DFT results

Within DD-PBE0, a single water molecule incorporated molecularly or as two hydroxyl groups in melt-quenched amorphous InGaZnO₄ (270 K/ps) (Fermi level at the conduction band minimum, against water vapour) (remark: a learned potential made the glass; not checked against measurements, and a related check on crystals missed; without dispersion) is found to have a standard deviation over sites beside voids of the formation energy (charge 0, as two hydroxyls) of 0.29 eV and a standard deviation over sites beside voids of the formation energy (charge 0, as a whole molecule) of 0.24 eV.